DFT results

Crystal  Case  Theory  Result
C2H2 on the bare rhodium (111) surface  intact molecule, surface coverage 1.01 nm^-2  r²SCAN+rVV10  shortest C_ads–Rh_surf bond distance 1.99 Å; largest C-C bond length change, adsorbed minus free molecule 0.191 Å; largest C-H bond length change, adsorbed minus free molecule 0.028 Å
CH2CC on the mixed aluminum/rhodium-terminated RhAl (110) surface  -  rev-vdW-DF2  smallest bond length between C of the adsorbate and Rh of the surface 1.98 Å; smallest bond length between C of the adsorbate and Al of the surface 2.21 Å; longest C-C bond length in the adsorbate 1.41 Å; adsorbate C–H bond length 1.09 Å
HCN adsorbed on Si-terminated MnP-type RhSi(011) (axes b < a < c)  -  rev-vdW-DF2  smallest bond length between C of the adsorbate and Rh of the surface 2.07 Å; smallest bond length between C of the adsorbate and Si of the surface 2.34 Å; smallest bond length between N of the adsorbate and Si of the surface 1.80 Å; adsorbate C–H bond length 1.10 Å; adsorbate C–N bond length 1.26 Å